First-principles data

Compound; Symmetry; Case; expt.; Functional; Remark; Result
GeSi₁₀C; P3m1; -2% isotropic strain within the (0001) plane; -; GFN1-xTB (tight binding); -; minimum optical phonon frequency ω_min at the Γ point (imaginary modes negative) 48.65 cm-1
CdGa₂SiO₆; P3̄m1; -; -; rVV10; -; bulk elastic modulus 81 GPa
KSr2O6I; R-3; +0.75% biaxial strain in the (11-20) plane; -; DFT-LDA; doubtful: the cells may differ in a second way, such as a distortion that only some of them made, so their differences needn't come from the stated change; V/N 14.9 Å³ per atom
Ca₂IrRhN₂; Pmmm; in the unit cell of Sr₂IrRhN₂; -; DFT (PBEsol); -; near-Fermi-level density of states (DOS, window half-width ≈ 0.2 eV) 0.357 states/eV per atom
Nb2Rh2In; I4/mmm; -; -; PBEsol+DMFT; -; "maximum long-time d-shell magnetic moment in the paramagnetic phase 0.093 μ_B; largest instantaneous d-shell moment m_inst 1.718 μ_B; mass enhancement m*/m 1.121"
Zn₃Ga₂; P3̄m1; -; -; DFT (PBEsol); -; near-Fermi-level density of states (DOS, window half-width ≈ 0.2 eV) 0.318 states/eV per atom
Cs₂SbOF₅; I4mm; -; -; HSE06 hybrid DFT; -; calculated bandgap energy 5.02 eV
In2Al4P3Bi3; P3m1; -; -; MACE-MPA-0 (machine-learned potential); doubtful: it relaxed to a cell whose proportions differ from the given one's by over 8%; minimum optical phonon frequency ω_min at the Γ point (imaginary modes negative) 18.15 cm-1
beta-gallium sesquioxide; -; -1.2% isotropic strain within the (100) plane; "unstrained Ga2O3 (C2/m): electronic permittivity = 3.72 (square of refractive index); unstrained Ga2O3 (β, C2/m): refractive index = 1.9 (approximate, near infrared)"; r2SCAN meta-GGA; -; "minimum optical phonon frequency ω_min at the Γ point (imaginary modes negative) 109.2 cm-1; ⟨ε∞⟩ 3.750; direction-averaged n(0) 1.937"
Nb₆V; C2/m; -; -; MACE-MPA-0 (machine-learned potential); -; minimum optical phonon frequency ω_min at the Γ point (imaginary modes negative) 95.97 cm-1
Cu2ZnGeTe4; I-4; +1% uniaxial strain along [100]; -; HISS+SOC; -; "calculated minimum direct band gap 0.965 eV; strain energy per atom 0.416 meV atom⁻¹; σ (uniaxial, tension positive) 0.494 GPa"
2H-SiC; P63mc; +1.6% biaxial strain in the (11-20) plane; -; PET-MAD-S 1.6 (machine-learned potential); -; "strain energy per atom 8.297 meV atom⁻¹; direction-averaged in-plane stress σip (positive for tension) 7.861 GPa"